Simulation summary

formula, space group, theory, calculated band-gap energy [eV]
triclinic H2BPO5, #1, DFT-HSE06, 8.64